Calculated properties

When ordered Mg0.75Zn0.25Te (P-43m, #215) is calculated with r2SCAN+rVV10, the a-axis lattice thermal conductivity at room temperature (r2SCAN, phonon BTE) is 11.02 W/m·K, the κ_lat,b (300 K, BTE, r2SCAN) is 11.02 W/m·K, the lattice thermal conductivity along [001] at room temperature obtained by solving the BTE with r2SCAN force constants is 11.02 W/m·K, the Λ at κ_cum/κ_L = 0.5 (r2SCAN phonon BTE, 300 K) is 189.9 nm, the r2SCAN-BTE orientationally averaged lattice thermal conductivity at room temperature in the isotopically pure limit is 11.45 W/m·K and the fractional four-phonon contribution to the inverse lifetime of heat-carrying phonons at room temperature from Boltzmann transport theory at the r2SCAN level is 18.9 %.

We ran r2SCAN on zinc indium gallium oxide (ZnInGaO4) (R3m, #160) and found that its a-axis lattice thermal conductivity at room temperature (r2SCAN, phonon BTE) is 25.26 W/m·K, its κ_lat,b (300 K, BTE, r2SCAN) is 25.26 W/m·K, its lattice thermal conductivity along [001] at room temperature obtained by solving the BTE with r2SCAN force constants is 16.72 W/m·K, its Λ at κ_cum/κ_L = 0.5 (r2SCAN phonon BTE, 300 K) is 132.1 nm, its r2SCAN-BTE orientationally averaged lattice thermal conductivity at room temperature in the isotopically pure limit is 22.90 W/m·K and its fractional four-phonon contribution to the inverse lifetime of heat-carrying phonons at room temperature from Boltzmann transport theory at the r2SCAN level is 5.7 %.

We ran r2SCAN on yttrium telluride (Y2Te3) (Fddd, #70) and found that its a-axis lattice thermal conductivity at room temperature (r2SCAN, phonon BTE) is 2.60 W/m·K, its κ_lat,b (300 K, BTE, r2SCAN) is 2.78 W/m·K, its lattice thermal conductivity along [001] at room temperature obtained by solving the BTE with r2SCAN force constants is 2.54 W/m·K, its Λ at κ_cum/κ_L = 0.5 (r2SCAN phonon BTE, 300 K) is 70.7 nm, its r2SCAN-BTE orientationally averaged lattice thermal conductivity at room temperature in the isotopically pure limit is 2.66 W/m·K and its fractional four-phonon contribution to the inverse lifetime of heat-carrying phonons at room temperature from Boltzmann transport theory at the r2SCAN level is 5.1 %.

We ran r2SCAN on NaScGe2O6 pyroxene and found that its a-axis lattice thermal conductivity at room temperature (r2SCAN, phonon BTE) is 2.59 W/m·K, its κ_lat,b (300 K, BTE, r2SCAN) is 2.69 W/m·K, its lattice thermal conductivity along [001] at room temperature obtained by solving the BTE with r2SCAN force constants is 3.98 W/m·K, its Λ at κ_cum/κ_L = 0.5 (r2SCAN phonon BTE, 300 K) is 14.8 nm, its r2SCAN-BTE orientationally averaged lattice thermal conductivity at room temperature in the isotopically pure limit is 3.07 W/m·K and its fractional four-phonon contribution to the inverse lifetime of heat-carrying phonons at room temperature from Boltzmann transport theory at the r2SCAN level is 20.5 %.

When SrGe4O9 (C2, #5) is calculated with r2SCAN, the a-axis lattice thermal conductivity at room temperature (r2SCAN, phonon BTE) is 4.98 W/m·K, the κ_lat,b (300 K, BTE, r2SCAN) is 3.72 W/m·K, the lattice thermal conductivity along [001] at room temperature obtained by solving the BTE with r2SCAN force constants is 7.78 W/m·K, the Λ at κ_cum/κ_L = 0.5 (r2SCAN phonon BTE, 300 K) is 24.2 nm, the r2SCAN-BTE orientationally averaged lattice thermal conductivity at room temperature in the isotopically pure limit is 5.37 W/m·K and the fractional four-phonon contribution to the inverse lifetime of heat-carrying phonons at room temperature from Boltzmann transport theory at the r2SCAN level is 4.1 %.

We ran r2SCAN on CuPt-ordered Ga0.5Al0.5As and found that its a-axis lattice thermal conductivity at room temperature (r2SCAN, phonon BTE) is 46.24 W/m·K, its κ_lat,b (300 K, BTE, r2SCAN) is 46.24 W/m·K, its lattice thermal conductivity along [001] at room temperature obtained by solving the BTE with r2SCAN force constants is 39.25 W/m·K, its Λ at κ_cum/κ_L = 0.5 (r2SCAN phonon BTE, 300 K) is 187.1 nm, its r2SCAN-BTE orientationally averaged lattice thermal conductivity at room temperature in the isotopically pure limit is 44.79 W/m·K and its fractional four-phonon contribution to the inverse lifetime of heat-carrying phonons at room temperature from Boltzmann transport theory at the r2SCAN level is 10.0 %. When Ga0.5Al0.5As (alloy, F-43m) is measured, the thermal conductivity is 11 W/(m K) (alloy).

When ordered SrSe0.75S0.25 (R-3m, #166) is calculated with r2SCAN+rVV10, the a-axis lattice thermal conductivity at room temperature (r2SCAN, phonon BTE) is 9.08 W/m·K, the κ_lat,b (300 K, BTE, r2SCAN) is 9.08 W/m·K, the lattice thermal conductivity along [001] at room temperature obtained by solving the BTE with r2SCAN force constants is 8.32 W/m·K, the Λ at κ_cum/κ_L = 0.5 (r2SCAN phonon BTE, 300 K) is 33.0 nm, the r2SCAN-BTE orientationally averaged lattice thermal conductivity at room temperature in the isotopically pure limit is 9.08 W/m·K and the fractional four-phonon contribution to the inverse lifetime of heat-carrying phonons at room temperature from Boltzmann transport theory at the r2SCAN level is 12.1 %.

When defect spinel Zn2Ti3O8 is calculated with r2SCAN, the a-axis lattice thermal conductivity at room temperature (r2SCAN, phonon BTE) is 8.20 W/m·K, the κ_lat,b (300 K, BTE, r2SCAN) is 8.20 W/m·K, the lattice thermal conductivity along [001] at room temperature obtained by solving the BTE with r2SCAN force constants is 8.20 W/m·K, the Λ at κ_cum/κ_L = 0.5 (r2SCAN phonon BTE, 300 K) is 141.8 nm, the r2SCAN-BTE orientationally averaged lattice thermal conductivity at room temperature in the isotopically pure limit is 8.25 W/m·K and the fractional four-phonon contribution to the inverse lifetime of heat-carrying phonons at room temperature from Boltzmann transport theory at the r2SCAN level is 7.0 %.

We ran r2SCAN on cubic spinel CdIn2O4 and found that its a-axis lattice thermal conductivity at room temperature (r2SCAN, phonon BTE) is 16.48 W/m·K, its κ_lat,b (300 K, BTE, r2SCAN) is 16.48 W/m·K, its lattice thermal conductivity along [001] at room temperature obtained by solving the BTE with r2SCAN force constants is 16.48 W/m·K, its Λ at κ_cum/κ_L = 0.5 (r2SCAN phonon BTE, 300 K) is 165.6 nm, its r2SCAN-BTE orientationally averaged lattice thermal conductivity at room temperature in the isotopically pure limit is 16.61 W/m·K and its fractional four-phonon contribution to the inverse lifetime of heat-carrying phonons at room temperature from Boltzmann transport theory at the r2SCAN level is 5.3 %.

We ran r2SCAN on Y6TeO12 (R-3, #148) and found that its a-axis lattice thermal conductivity at room temperature (r2SCAN, phonon BTE) is 5.83 W/m·K, its κ_lat,b (300 K, BTE, r2SCAN) is 5.83 W/m·K, its lattice thermal conductivity along [001] at room temperature obtained by solving the BTE with r2SCAN force constants is 7.58 W/m·K, its Λ at κ_cum/κ_L = 0.5 (r2SCAN phonon BTE, 300 K) is 48.7 nm, its r2SCAN-BTE orientationally averaged lattice thermal conductivity at room temperature in the isotopically pure limit is 6.42 W/m·K and its fractional four-phonon contribution to the inverse lifetime of heat-carrying phonons at room temperature from Boltzmann transport theory at the r2SCAN level is 6.0 %.

We ran r2SCAN on Li2PbGeO4 (I-42m) and found that its a-axis lattice thermal conductivity at room temperature (r2SCAN, phonon BTE) is 2.71 W/m·K, its κ_lat,b (300 K, BTE, r2SCAN) is 2.71 W/m·K, its lattice thermal conductivity along [001] at room temperature obtained by solving the BTE with r2SCAN force constants is 1.92 W/m·K, its Λ at κ_cum/κ_L = 0.5 (r2SCAN phonon BTE, 300 K) is 4.3 nm, its r2SCAN-BTE orientationally averaged lattice thermal conductivity at room temperature in the isotopically pure limit is 2.46 W/m·K and its fractional four-phonon contribution to the inverse lifetime of heat-carrying phonons at room temperature from Boltzmann transport theory at the r2SCAN level is 12.5 %.

When Cs2NiCl5 (P4/mmm) is calculated with r2SCAN (remark: without scattering by spins), the a-axis lattice thermal conductivity at room temperature (r2SCAN, phonon BTE) is 0.46 W/m·K, the κ_lat,b (300 K, BTE, r2SCAN) is 0.46 W/m·K, the lattice thermal conductivity along [001] at room temperature obtained by solving the BTE with r2SCAN force constants is 0.88 W/m·K, the r2SCAN-BTE orientationally averaged lattice thermal conductivity at room temperature in the isotopically pure limit is 0.60 W/m·K and the lattice contribution to the thermal conductivity at room temperature, maximized over direction (Boltzmann equation, r2SCAN functional) is 0.88 W/m·K.

We ran r2SCAN+rVV10 on cesium dysprosium cadmium telluride (CsDyCdTe3) (Cmcm, #63) and found that its a-axis lattice thermal conductivity at room temperature (r2SCAN, phonon BTE) is 1.59 W/m·K, its κ_lat,b (300 K, BTE, r2SCAN) is 0.46 W/m·K, its lattice thermal conductivity along [001] at room temperature obtained by solving the BTE with r2SCAN force constants is 1.14 W/m·K, its Λ at κ_cum/κ_L = 0.5 (r2SCAN phonon BTE, 300 K) is 15.8 nm, its r2SCAN-BTE orientationally averaged lattice thermal conductivity at room temperature in the isotopically pure limit is 1.07 W/m·K and its fractional four-phonon contribution to the inverse lifetime of heat-carrying phonons at room temperature from Boltzmann transport theory at the r2SCAN level is 12.4 %.

When ZnIn2GeAs4 (I-42m, #121) is calculated with r2SCAN+rVV10, the a-axis lattice thermal conductivity at room temperature (r2SCAN, phonon BTE) is 13.49 W/m·K, the κ_lat,b (300 K, BTE, r2SCAN) is 13.49 W/m·K, the lattice thermal conductivity along [001] at room temperature obtained by solving the BTE with r2SCAN force constants is 13.03 W/m·K, the Λ at κ_cum/κ_L = 0.5 (r2SCAN phonon BTE, 300 K) is 214.1 nm, the r2SCAN-BTE orientationally averaged lattice thermal conductivity at room temperature in the isotopically pure limit is 13.45 W/m·K and the fractional four-phonon contribution to the inverse lifetime of heat-carrying phonons at room temperature from Boltzmann transport theory at the r2SCAN level is 11.1 %.

When Ca2GaGeN (P2_1/m, #11) is calculated with r2SCAN+rVV10, the a-axis lattice thermal conductivity at room temperature (r2SCAN, phonon BTE) is 4.27 W/m·K, the κ_lat,b (300 K, BTE, r2SCAN) is 4.94 W/m·K, the lattice thermal conductivity along [001] at room temperature obtained by solving the BTE with r2SCAN force constants is 2.35 W/m·K, the Λ at κ_cum/κ_L = 0.5 (r2SCAN phonon BTE, 300 K) is 47.9 nm, the r2SCAN-BTE orientationally averaged lattice thermal conductivity at room temperature in the isotopically pure limit is 3.98 W/m·K and the fractional four-phonon contribution to the inverse lifetime of heat-carrying phonons at room temperature from Boltzmann transport theory at the r2SCAN level is 4.9 %.

When thorium titanium oxide (ThTiO4) (I4_1/amd, #141) is calculated with r2SCAN, the a-axis lattice thermal conductivity at room temperature (r2SCAN, phonon BTE) is 8.47 W/m·K, the κ_lat,b (300 K, BTE, r2SCAN) is 8.47 W/m·K, the lattice thermal conductivity along [001] at room temperature obtained by solving the BTE with r2SCAN force constants is 10.27 W/m·K, the Λ at κ_cum/κ_L = 0.5 (r2SCAN phonon BTE, 300 K) is 44.9 nm, the r2SCAN-BTE orientationally averaged lattice thermal conductivity at room temperature in the isotopically pure limit is 9.08 W/m·K and the fractional four-phonon contribution to the inverse lifetime of heat-carrying phonons at room temperature from Boltzmann transport theory at the r2SCAN level is 5.0 %.